Computed values

We ran HSE06 on Ga on Si's site near the interface of amorphous SiO2 on amorphous InGaZnO4 (1.3 Å into the amorphous SiO2 from interface 1, at a site bonded to 4 O) (remark: one site in one model; a metastable level; this method missed its lab check; includes rebonding) and found that its energy of the vertical 0 → -1 charge transition level measured from the valence band edge of amorphous InGaZnO$_{4}$ is 2.56 eV, its reorganization energy in the final charge state, q = 0 → -1 is 1.90 eV and its configuration-coordinate difference ΔQ between the 0 and -1 charge states is 12.7 amu^½ Å.